DFT results

the gas-phase ligand exchange Nb(CH3)3Cl2 + AlCl3 → Nb(CH3)2Cl3 + Al(CH3)Cl2 by ωB97X-D3(BJ) -> newly formed Nb–Cl bond distance in product 1 2.27 Å, Mayer bond index for the Nb-Cl bond formed in the first product 1.08, q_Hirshfeld(Nb) in product 1 0.77 e, length of the newly formed Al–C bond in the second product 1.93 Å, Al-C Mayer BO (bond formed, product 2) 1.13, q(Al) (Hirshfeld, second product) 0.56 e
vapor-phase conversion of NbI5 and SiH2Cl2 into NbClI4 and SiH2ClI by exchange of ligands by ωB97X-D3(BJ) -> newly formed Nb–Cl bond distance in product 1 2.30 Å, Mayer bond index for the Nb-Cl bond formed in the first product 1.17, q_Hirshfeld(Nb) in product 1 0.51 e, length of the newly formed Si–I bond in the second product 2.41 Å, Si-I Mayer BO (bond formed, product 2) 1.18, q(Si) (Hirshfeld, second product) 0.30 e